Computed values

Task: estimate the DFT (LDA) result for Ga2SeTe (P3m1) (-0.8% equibiaxial strain in (0001)).
Answer: strain energy per atom 1.185 meV per atom and avg. in-plane stress (+ = tension) -0.857 GPa

Q: What does PBE+D4 give for C4SSeTe2Tl8 (R3m) (-1% equibiaxial strain in (11-20)) (remark: doubtful: it includes the strain energy of another functional's geometry)?
A: The strain energy per atom is 3.952 meV per atom.